| Compound | Space group | System | Functional | Density of states within about 0.4 eV of the Fermi level [states/eV per atom] |
|---|---|---|---|---|
| Sn2CuAuNi4 | R-3m | Li_Ni center (next to 3 Au, 1 Cu, 6 Ni and 4 Sn), 1 in 16 | r²SCAN | 0.477 |
| W2VGe3Si3 | Cm | Al_Si center (next to 2 Ge, 3 Si, 2 V and 3 W), 1 in 9 | PBEsol | 0.323 |
| A15 IrNb3 | - | Ir_Nb[0] center, 32-atom cell | r²SCAN | 0.710 |
| Cu3SSe2 | Cmcm | Cl_Se center, 1 in 12 | PBE | 0.445 |